[r²SCAN+rVV10] triclinic C24H24N2O8 in P-1: C11 = 28.2 GPa, C12 = 6.1 GPa, C13 = 11.9 GPa, C22 = 16.3 GPa, C23 = 4.4 GPa, C33 = 25.4 GPa
[r²SCAN] triclinic potassium gadolinium molybdate: C24 = 5.5 GPa, C25 = -5.1 GPa, C26 = -1.1 GPa, C34 = 3.2 GPa, C35 = -7.4 GPa, C36 = -4.5 GPa
[r²SCAN+rVV10] triclinic C24H38Cu4I6N4O4 in P-1: C24 = -6.5 GPa, C25 = 0.5 GPa, C26 = -4.6 GPa, C34 = -0.7 GPa, C35 = -1.6 GPa, C36 = -0.6 GPa
[r²SCAN] YTa3O9 in P1: C44 = 54.0 GPa, C55 = 54.7 GPa, C66 = 116 GPa, C14 = 5.4 GPa, C15 = 1.0 GPa, C16 = 8.0 GPa
[r²SCAN] tetragonal SrNi4Zn8 in I4/mmm: C11 = 202 GPa, C12 = 50.0 GPa, C13 = 64.5 GPa, C33 = 207 GPa, C44 = 25.5 GPa, C66 = 19.7 GPa
[r²SCAN+U] rhombohedral CoRuF6 in R-3: C11 = 55.3 GPa, C12 = 9.7 GPa, C13 = 33.1 GPa, C33 = 87.1 GPa, C44 = 40.3 GPa, C14 = -17.0 GPa
[r²SCAN+rVV10] C2H2N8O3Pb in C2/c: C46 = 1.7 GPa
[r²SCAN] HfTiRu2 in P4/mmm: C11 = 422 GPa, C12 = 108 GPa, C13 = 118 GPa, C33 = 423 GPa, C44 = 86.5 GPa, C66 = 86.4 GPa